Within GGA-PBEsol, In in I4/mmm (remark: doubtful: the k-mesh, or the interpolation on it, may be too coarse) is found to have a density of states within about 0.2 eV of the Fermi level of 0.432 states/eV per atom. Co2SbAsSe2 in P2_1, No. 4 (lattice parameters set to Co2SbAsS2 values) was studied in r²SCAN (remark: without LO-TO splitting), where its highest zone-center phonon equals 348 cm⁻¹. Within HSE, Ti3CoIr2Al6 in Cmmm, No. 65 is found to have a density of states within about 0.4 eV of the Fermi level of 0.429 states/eV per atom. Within GGA-PBEsol, SrMgO2 in R-3m, No. 166 (remark: without LO-TO splitting) is found to have a highest zone-center phonon of 484 cm⁻¹. Al4PAsSb2 in Cm was studied in r²SCAN, where its mean distance from Al to its 4 nearest neighbours equals 2.549 Å. Within HSE, MgCd3Se4 in P-43m, No. 215 is found to have a theoretical band gap of 2.0 eV. Within r2SCANh, SiAsH in R3m is found to have a theoretical band gap of 2.9 eV. Within r²SCAN, RbKCaSnO4 in P2/m, No. 10 (ε_biax = -3% in the (001) plane) is found to have a static dielectric constant of 10. Mn3Ge in P63/mmc was studied in r²SCAN, where its magnetic moment equals 2.6 μB per atom. When Mn3Ge (D0_22, I4/mmm) is measured, the saturation moment per atom is 0.23 μB (298 K, composition Mn3.4Ge). Ca2RhCuGa in Imm2, No. 44 was studied in r²SCAN, where its longest distance from Ca to its first shell of neighbours equals 3.573 Å. W3NbC4 in Cmm2 was studied in GGA-PBEsol (remark: without LO-TO splitting), where its highest zone-center phonon equals 674 cm⁻¹. Within HLE17, In4GaP5 in I-4, No. 82 is found to have a hole mass (harmonic mean over directions) of 0.190 m_e. 4H-ZnS in P63mc (+1% uniaxial strain along [0001], other dimensions held) was studied in HSE, where its mean distance to the nearest neighbour equals 2.360 Å, its shortest distance from Zn to its first shell of neighbours equals 2.359 Å and its longest distance from Zn to its first shell of neighbours equals 2.371 Å. Within r²SCAN, CaSb2TiO6 in R3, No. 146 (remark: doubtful: two programs disagree under PBEsol) is found to have a hole mass (harmonic mean over directions) of 4.062 m_e. Within r2SCAN+D3(BJ), Bi3SbS3Te3 in Pm, No. 6 (under uniaxial strain of -2.4% in the [010] direction) (remark: without LO-TO splitting) is found to have a highest zone-center phonon of 241 cm⁻¹. ScNb2Si2 in P4/mbm, No. 127 was studied in HSE12s, where its volume equals 16 Å³ per atom. Ba5SrZn2 in I4/mmm, No. 139 was studied in GGA-PBEsol, where its formation energy equals -0.1 eV per atom. Within HISS, Nb5Al in Cmmm is found to have a density of states within about 0.2 eV of the Fermi level of 0.753 states/eV per atom. Within HSE, In4GaSb5 in Imm2, No. 44 is found to have a formation energy of -0.2 eV per atom. InGaPAs in P222_1, No. 17 was studied in HSE, where its theoretical band gap equals 1.2 eV. InSbTe2 in Cm, No. 8 was studied in GGA-PBEsol, where its lattice constant a equals 7.429 Å, its lattice constant b equals 4.299 Å, its lattice constant c equals 8.311 Å, its density equals 6.456 g/cm³, its mean distance to the nearest neighbour equals 3.102 Å and its mean distance from Sb to its 6 nearest neighbours equals 3.074 Å. Ru5Ni in P-6m2, No. 187 was studied in HSE (remark: doubtful: it includes the strain energy of another functional's geometry), where its formation energy equals 0.1 eV per atom. Within RS-DDH, BiOI in C2/m is found to have a theoretical band gap of 2.2 eV. In the lab, BiOI (matlockite, P4/nmm) shows a band gap of 1.74 eV (indirect). Ga3AlN2P2 in P3m1, No. 156 was studied in HSE, where its shear modulus (Hill average) equals 69.16 GPa, its Young's modulus (Hill average) equals 174.2 GPa, its elastic constant C11 equals 211.5 GPa, its elastic constant C12 equals 75.71 GPa, its elastic constant C13 equals 60.37 GPa and its elastic constant C33 equals 276.3 GPa. Within vdW-DF3-opt2, Ca2BiSbO6 in R3, No. 146 is found to have an electron effective mass of 0.72 electron masses. Y2Sc in Cmcm, No. 63 was studied in r²SCAN, where its density equals 4.054 g/cm³, its mean distance to the nearest neighbour equals 3.415 Å, its lattice constant a equals 10.72 Å, its lattice constant b equals 6.170 Å, its lattice constant c equals 5.518 Å and its mean distance from the Y site to its 12 nearest neighbours equals 3.513 Å. LaPd2GeSi in I4mm, No. 107 (lattice parameters set to LaCu2GeSi values) was studied in GGA-PBEsol, where its density of states within about 0.2 eV of the Fermi level equals 0.571 states/eV per atom. Within GGA-PBEsol, Na3TeF in Pm-3m, No. 221 (remark: without LO-TO splitting) is found to have a highest zone-center phonon of 243 cm⁻¹. Zr4SiC2P in P-6m2, No. 187 was studied in DFT-LDA, where its density of states within about 0.2 eV of the Fermi level equals 0.359 states/eV per atom. HfZrSi2O8 in I-4 (+2.4% biaxial strain in the (001) plane) was studied in GLLB-SC, where its theoretical band gap equals 7.3 eV. Pt2Cu5Ni in I4/mmm (-1% biaxial strain in the (100) plane) was studied in HSEsol, where its volume equals 12 Å³ per atom. Sn3Ge5 in P-43m was studied in MS1, where its volume equals 27 Å³ per atom.